Q: What does LDA give for trigonal SnCSi2Te8 (P3m1)?
A: The average DOS within approximately ±0.4 eV of the Fermi level is 0.739 states/eV per atom.

Task: estimate the PBEsol result for VTa2NbS8 (Pmmm) (-2% biaxial strain in the (001) plane).
Answer: average DOS within approximately ±0.4 eV of the Fermi level 0.559 states/eV per atom, spin polarization near the Fermi level 7.14 %, largest local spin magnetic moment μ_spin 0.345 Bohr magnetons and average in-plane normal stress (+ tensile, − compressive) -6.326 GPa

Q: What does LDA give for orthorhombic Mo3SnS8 (Imm2) (+2.25% isotropic strain within the (010) plane)?
A: The average DOS within approximately ±0.4 eV of the Fermi level is 0.236 states/eV per atom.

Q: What does PBEsol give for tetragonal Cd3Ag2Cu7 (P-4m2) (in the Au3Ag2Cu7 lattice) (remark: doubtful)?
A: The average DOS within approximately ±0.4 eV of the Fermi level is 0.306 states/eV per atom.

Task: estimate the PBE result for In (R-3m) (remark: doubtful: it relaxed to a cell whose proportions differ from the given one's by over 8%).
Answer: average DOS within approximately ±0.4 eV of the Fermi level 0.461 states/eV per atom and maximum phonon frequency at Γ (simulation cell) 118.0 cm^-1

Task: estimate the r2SCAN result for monoclinic HfTaNbN3 (Cm).
Answer: average DOS within approximately ±0.4 eV of the Fermi level 0.319 states/eV per atom

Task: estimate the LDA result for ZrVPt2Si2 (Pmn21) (no spin).
Answer: average DOS within approximately ±0.4 eV of the Fermi level 0.642 states/eV per atom

Task: estimate the r2SCAN result for trigonal Si8Ge3C3Sn2 (P3m1).
Answer: average DOS within approximately ±0.4 eV of the Fermi level 0.165 states/eV per atom

Q: What does LDA give for orthorhombic palladium disulfide (PdS2) (Pbca) (uniaxial strain ε = -1% along [001]) (remark: doubtful)?
A: The average DOS within approximately ±0.4 eV of the Fermi level is 0.240 states/eV per atom.

Q: What does PBE give for cubic germanium disulphide (GeS2) (Pa-3)?
A: The average DOS within approximately ±0.4 eV of the Fermi level is 0.455 states/eV per atom.

Q: What does AM05 give for Fe3Mn6GeSi2 (P-3m1)?
A: The average DOS within approximately ±0.4 eV of the Fermi level is 1.030 states/eV per atom, the spin polarization near the Fermi level is 9.15 % and the largest local spin magnetic moment μ_spin is 2.064 Bohr magnetons.

Q: What does LDA give for trigonal ReWS4 (P-3m1) (in the TaWS4 lattice)?
A: The average DOS within approximately ±0.4 eV of the Fermi level is 0.464 states/eV per atom and the largest local spin magnetic moment μ_spin is 0.001 Bohr magnetons.